{"formula": "CuPt3Co4O8", "sg": "R-3m", "xc": "PET-OMAD-S (machine-learned potential)", "Debye temperature (elastic) [K]": 475.1}
{"formula": "HfSn3S4Se2Te2", "sg": "Cm", "xc": "r²SCAN+D3(BJ)", "average distance between Hf and its 6 nearest neighbours [Å]": 2.696, "average distance between Sn and its 6 nearest neighbours [Å]": 2.706}
{"formula": "CuInHf2O6", "sg": "R3", "case": "neutral indium vacancy (V_In), 40-atom cell", "xc": "BEEF-vdW", "remark": "doubtful: a missing or small moment may come from starting with too little spin, or none", "net spin magnetization integrated over the cell [μ_B]": 0.001, "highest spin magnetic moment among all atomic sites [μ_B]": 0.002}
{"formula": "Sc2ZrCoCu2Al3", "sg": "Amm2", "case": "(010) surface, 22.6 Å film", "xc": "GGA-PBEsol", "specific surface energy [J/m2]": 1.67}
{"formula": "LaRuNAs(100)", "sg": "P4/nmm", "case": "6.1 Å film", "xc": "r²SCAN+SOC", "density of states within about 0.2 eV of the Fermi energy [states/eV per atom]": 0.480}
{"formula": "LiBaP(11-20)", "sg": "P-6m2", "case": "17.5 Å film", "xc": "HSE", "E_vac − E_CBM [eV]": 1.79}
{"formula": "Ag2ZnI4", "sg": "Pmn21", "xc": "r²SCAN+rVV10", "theoretical maximum bandgap in the neighbourhood of the Fermi energy [eV]": 2.518, "theoretical occupied-unoccupied gap [eV]": 2.518}
{"formula": "In4AlPSb4(100)", "sg": "Imm2", "case": "6.7 Å film", "xc": "HISS", "remark": "doubtful: this k-mesh is coarse for a metal", "E_vac − E_CBM [eV]": 4.38}
{"formula": "VMoMnFeAl(11-20)", "sg": "R3m", "case": "4.1 Å film", "xc": "r²SCAN", "specific surface energy [J/m2]": 2.73}
{"formula": "Cd2Hg3Se2Te3", "sg": "Cm", "xc": "GGA-PBEsol", "unit cell dimension a [Å]": 7.768, "cell parameter along the b axis [Å]": 4.508, "lattice parameter c [Å]": 18.52, "ρ [g/cc]": 7.067, "nearest-neighbor distance averaged over all atoms [Å]": 2.719, "average distance between Te and its 4 nearest neighbours [Å]": 2.797}
{"formula": "Sr2TiOsO6", "sg": "Fm-3m", "xc": "HSE", "density of states within about 0.4 eV of the Fermi energy [states/eV per atom]": 0.434}
{"formula": "kesterite Cu2ZnSnSe4", "sg": "I-4", "case": "Cr substituting for Sn, 12.5% Cr", "xc": "HSE", "net spin magnetization integrated over the cell [μ_B]": 2.002, "highest spin magnetic moment among all atomic sites [μ_B]": 3.211}
{"formula": "Mg8LaAg4", "sg": "I4/mmm", "xc": "MACE-MPA-0 (machine-learned potential)", "ΔH_f [eV atom⁻¹]": -0.20}
{"formula": "PdIn6", "sg": "P4/mmm", "case": "neutral Pd-on-In antisite (site 3 of 3), 28-atom cell, Pd-rich", "xc": "r²SCAN", "defect formation enthalpy ΔH_f [eV]": -0.81}
{"formula": "Nb4NiCu3", "sg": "Pmm2", "xc": "BLYP", "density of states within about 0.4 eV of the Fermi energy [states/eV per atom]": 0.737}
{"formula": "PdNiCu4", "sg": "P4/mmm", "case": "(101) surface, 10.2 Å film", "xc": "HSE", "density of states within about 0.2 eV of the Fermi energy [states/eV per atom]": 0.306}